1. adsorbate-free Ru(0001) against model SiOCH (methylated a-SiO2, 2.8 Si-bound CH3 and 1.4 OH per square nanometre), initial uptake of bis(acetylacetonato)dicarbonylruthenium after the inhibitor aniline (100 Pa; a layer with a one-molecule gap in each cell wherever it stays), precursor pressure at the surface 10 Pa: transition-state theory on r²SCAN+rVV10 (no better than guessing on published processes) (remark: this method missed its lab check on sticking probabilities; first steps on ideal surfaces, not a film's selectivity; one patch of a glass that a learned potential made; the limits are for a further step that takes 1 s or no time; the slab may have a lower form; this approach missed its lab check on selectivity; uptake on Ru(0001) may be too high; uptake on SiOCH is rough) lower bound on log10(r_uptake on Ru(0001) / r_uptake on SiOCH) at 150 °C 10.5, upper bound of log_10(r_Ru(0001)/r_SiOCH), r = uptake rate, at 150 °C 12.1